Calculated properties

According to r²SCAN, a Sn substitutional on Zn (5-fold site) in Sr$_{2}$PdZn$_{3}$Ga$_{4}$ (C222) (1 of 9 replaced) has a substitution energy of -0.02 eV.